Computed values

| compound | system | method | remark | result |
|---|---|---|---|---|
| O vacancy in a stack of monoclinic HfO₂(010) sandwiched between TiN(001) electrodes | site in the monoclinic-phase HfO₂ film with 4 Hf bonds, 4.4 Å from the electrode's outermost plane at interface 1, 9.4×10¹³ cm⁻² | LAK | one site in one model; not checked against measurements | formation energy at the metal gate Fermi level, chemical potential from O₂ molecules 6.18 eV; ΔE_scav for this O taking an inner N site of the electrode, with the N displaced towards or into the interface, negative if favorable 6.45 eV; energy to transfer this site's O onto an already vacant N site of the electrode (negative if energetically favourable) 1.74 eV; segregation energy of this site's O to the nearer interface (negative = segregation favored) -0.36 eV |
| oxygen vacancy in TaN(001)/a-SiO₂/TaN(001) stack with 4.0 extra O atoms per nm² | in amorphous SiO₂, 3.9 Å from the outermost electrode layer at interface 1, site with 2 Si nearest neighbours, areal density 8.0×10¹³ cm⁻² | DFT-r2SCAN | one site in one model; not checked against measurements | formation energy at the metal gate Fermi level, chemical potential from O₂ molecules 5.39 eV; segregation energy of this site's O to the nearer interface (negative = segregation favored) 1.69 eV |